Calculated properties

We ran r²SCAN molecular dynamics on the Si knock-on in ordered Si0.5Ge0.5 [#216] (144-atom simulation box at 0 K, individual trajectory at recoil energy 10.9 eV, 4 bonded Ge neighbours, impulse along [0.34 0.92 -1] at 49° to the direction towards one of them, Si atom 3.8 Å forward along the recoil axis and 1.0 Å off it) and found that its kinetic energy of the primary knock-on atom at 3.92 fs is 10.28 eV, its kinetic energy of the primary knock-on atom at 5.26 fs is 9.86 eV, its kinetic energy of the primary knock-on atom at 8.03 fs is 8.82 eV, its kinetic energy of the primary knock-on atom at 10.97 fs is 7.76 eV, its kinetic energy of the primary knock-on atom at 17.36 fs is 6.63 eV and its kinetic energy of the primary knock-on atom at 25.86 fs is 5.82 eV.
When an In atom occupying a Si lattice site (InSi) in nickel monosilicide (NiSi) [#62] is calculated with RPBE (remark: not checked against measurements), the formation energy relative to the most stable In site in the extreme Ni-rich limit, where a native defect has zero formation energy is 0.00 eV, the formation energy relative to the most stable In site in the extreme Si-rich limit, where a native defect has zero formation energy is 0.15 eV and the defect formation energy relative to the lowest-energy In site, with chemical potentials halfway between their extremes is 0.00 eV.
When the reaction RuCp2 → C10H9Ru* + H* (by C-H scission, with the H going to the surface's N; RuCp2 = bis(cyclopentadienyl)ruthenium) at a full inhibitor layer of butylphosphonic acid (bound by BuPO3H2 → PC4H10O3* + ½ H2; 5.6 per nm²) on clean TiN(100) (1.78 nm² supercell) is calculated with r²SCAN+rVV10 (remark: not checked against measurements; a surface atom is drawn up, over an unknown barrier; from a constrained structure, not a true saddle; its electronic state is in doubt), the barrier height measured from the adsorbed state is 14.73 eV.
We ran TASK on the nitrogen dangling bond with two Si back-bond neighbors near the interface between nitrided SiO2 and Si(110) (0.2 Å on the silicon side of interface no. 2) (remark: one site in one model; one charge is only metastable; the defect moves or rebonds away from this site; the same calculation in HSE06 failed its lab check) and found that its thermodynamic transition level ε(0/-1) relative to the Si valence band maximum is 1.13 eV.
When a Zn atom (neighbours O at 1.95, 2.07, 2.09 and 2.11 Å; nearest metal Zn at 2.75 Å; 2.35 Å from the defect) at an O vacancy (charge +1; the missing O was bonded to 2 In, 1 Ga and 1 Zn; nearest metals In at 1.9 Å, Zn at 2.3 Å, In at 2.8 Å, Ga at 3.3 Å and Ga at 3.4 Å) in InGaZnO4 quenched into the amorphous state at 270 K ps⁻¹ is calculated with HSE06 on r²SCAN geometries (remark: not checked against measurements; a learned potential made the glass; it may ionize in a larger cell; the isotropic part lacks core polarization; this form is never the stable one in HSE06), the isotropic HFCC of ⁶⁷Zn is 44.5 MHz, the smallest-magnitude ⁶⁷Zn A-tensor principal component is 41.8 MHz, the ⁶⁷Zn hyperfine coupling A_yy (intermediate-magnitude principal value) is 42.6 MHz and the largest-magnitude principal value of the ⁶⁷Zn hyperfine tensor is 49.1 MHz.
We ran r²SCAN on substitutional Sn on the Ta site in amorphous Ta75Si25 (mean of the per-site values) (remark: not checked against measurements; a learned potential made the glass) and found that its substitution energy relative to bulk Sn and bulk Ta is 1.16 eV.
When a vacancy of As next to interstitial H in zinc-blende GaAs [F-43m] (charge -1, spin 1/2, about C1 symmetry, nucleus: As with 4 Ga at 2.44 to 2.49 Å, 2.49 Å from the atom with the most spin) is calculated with r²SCAN on HSE06 geometries (remark: this charge is never the stable one; the isotropic part lacks core polarization; in a test radical the isotropic part was over 25% off the all-electron value), the Fermi contact hyperfine constant of ⁷⁵As is 168 MHz and the axial component T of the As-75 hyperfine tensor (A∥ = a_iso + 2T) is 24.1 MHz.
When the polar o-phase of ZrO2 (Pca2₁) ((111) orientation, +2% biaxial strain, uniform P reversal, polar ↔ spacer layer exchange) is calculated with r²SCAN (remark: the same calculation in r2SCAN+rVV10 missed its lab check; another path to the same state is lower; real films switch at far lower fields), the intrinsic switching field from the maximum slope of the energy path, forward is 11.4 MV/cm and the intrinsic E_c from the steepest slope of the path (backward) is 11.8 MV/cm.
When Al on Si's site next to Ge on Si's site in alpha-quartz SiO2 [P3221] (charge 0, spin 1/2, about C1 symmetry, nucleus: O with 1 Si at 1.62 Å and 1 Ge at 1.71 Å, 2.82 Å from the atom with the most spin) is calculated with r²SCAN on HSE06 geometries (remark: HSE06, which gave the structure, may spread the hole too far; in a test radical the isotropic part was over 25% off the all-electron value), the ¹⁷O Fermi contact term is -1.10 MHz and the A_dip(¹⁷O) (A∥ = A_iso + 2A_dip) is -7.25 MHz.
We ran HSE06 on r²SCAN geometries on a Ga atom (bonded to 4 O; 3.70 Å from the defect) at interstitial H (charge +1; as a hydroxyl; nearest metals Ga at 2.6 Å, Zn at 2.6 Å, Ga at 2.6 Å, Ga at 2.9 Å and Ga at 3.3 Å) in amorphous In-Ga-Zn oxide (In:Ga:Zn = 2:3:1) (remark: such values missed their lab check; a learned potential made the glass) and found that its ⁷¹Ga QCC (C_Q) is -9.2 MHz.
We ran HSE06-D3(BJ)//r²SCAN+rVV10 on the reaction O-H* + HfCp(OMe)3 → O-Hf(OMe)3* + CpH (HfCp(OMe)3 = (cyclopentadienyl)trimethoxohafnium) at a full inhibitor layer of bis(dimethylamino)dimethylsilane (bound by SiMe2(NMe2)2 + H* → SiC4H12N* + C2H7N; 1.7 per nm²), less one molecule per cell, on amorphous HfO2 film surface with an areal OH density of 6.7/nm² (1.19 nm² supercell) (remark: not checked against measurements; a higher saddle may lie on the way; one patch of a glass that a learned potential made) and found that its ΔE_TS (vs. separated reactants) is -0.72 eV, its barrier height measured from the adsorbed state is 1.29 eV and its change in transition-state energy due to the inhibitor (inhibited − uninhibited, most favorable site on each) is 0.88 eV.
We ran r²SCAN+rVV10 on adsorbed OH on a fluorinated α-Al2O3 (0001) surface carrying 15.3 bridging F atoms per nm² (intact molecule, surface coverage 0.73 nm^-2) and found that its E_def(surface) is 0.01 eV, its E(adsorbate in adsorbed geometry) − E(relaxed free adsorbate) is 0.00 eV, its interaction term of the adsorption energy, with adsorbate and surface in their deformed geometries is -0.16 eV, its non-local van der Waals contribution to the adsorption energy is -0.07 eV, its zero-point energy change upon adsorption (ΔZPE) is 0.03 eV and its highest harmonic wavenumber of the adsorbate is 3706 cm^-1.
We ran HSE06-D3//r²SCAN+rVV10 on HCl on β-Si3N4(0001) with 6.0 Cl and 6.0 NH per nm² (intact molecule, surface coverage 0.67 nm^-2) (remark: not checked against measurements) and found that its adsorption energy (negative if bound) is -0.18 eV.
We ran transition-state theory on r²SCAN+rVV10 on the reaction MoO2Cl2 → MoOCl2* + O* at a full inhibitor layer of butylamine (bound by BuNH2 → C4H10N* + ½ H2; 5.9 per nm²), less one molecule per cell, on bare (110) face of molybdenum (cell footprint 1.54 nm², gas pressure set to 10 Pa) (remark: not checked against measurements; from a constrained structure, not a true saddle; other bonds change too; the top may be a constrained point on the way into the layer; with estimated vibrations) and found that its log10 of the reverse rate constant in s⁻¹ at 400 °C is -14.5.
We ran RPBE//rev-vdW-DF2 on the reaction Ru(C2H5)Cp(CO)2* + H* → RuCp(CO)2* + C2H6* on Ru(0001) and found that its activation barrier with respect to the separately adsorbed reactants is 1.14 eV.
When the reaction Ni* + 2 Cl* + HBr(g) → Ni vacancy + NiClBr(g) + HCl(g) at a top Ni atom (originally bonded to 5 Cl) on NiCl2 (10-14) (1.44 nm² surface cell) is calculated with HSE06-D3(BJ)//r²SCAN+rVV10 (remark: r2SCAN+rVV10 missed its lab check on which materials etch), the overall reaction energy, normalised to the number of atoms removed is 3.15 eV.